Computed values

Within r2SCAN, LiIn3AlGeSb3 (space group Cm) is found to have a mass density of 5.16 g/cm^3, an energy above the convex hull of competing phases of 31 meV/atom and a cohesive energy of 2.90 eV atom⁻¹.